Computed values

amorphous InGaZnO4 (cooled at 3 K/ps), O atom (bonded to 2 In and 2 Zn; 3.58 Å from the defect) at an O vacancy holding one H (charge -1; as H on metal; the missing O was bonded to 1 Ga and 2 Zn; nearest metals Ga at 1.8 Å, Zn at 2.0 Å, Zn at 2.7 Å, Ga at 3.0 Å and Ga at 3.3 Å)
functional: LAK on r2SCAN geometries
remark: such values missed their lab check; a learned potential made the glass; metals trap two of the electrons, and in HSE06 such forms are almost never as stable as charge +1; includes a lasting rearrangement of the glass; the sign means little, as η is near 1
oxygen-17 quadrupolar coupling C_Q: 2.59 MHz